- SnCu4SiS6 in Cm, #8: r²SCAN average distance between Si and its 4 nearest neighbours 2.165 Å, average distance between Sn and its 4 nearest neighbours 2.446 Å
- ZnAu2Sr2Si5 in Amm2, #38: PBEsol average distance between Si and its 4 nearest neighbours 2.516 Å
- SiGe3S4 in Cm, #8: rVV10 average distance between Si and its 4 nearest neighbours 2.317 Å, average distance between Ge and its 4 nearest neighbours 2.402 Å
- Sn2Si3 in C2/m, #12: r²SCAN average distance between Si and its 4 nearest neighbours 2.477 Å